Computed values

According to r2SCAN, Cu2N3RhSr (space group Pmm2, no. 25) has a volume of 18.9 Å³/atom. According to r2SCAN+rVV10, Au4ClP (space group I41/amd, no. 141) has a volume of 22.0 Å³/atom.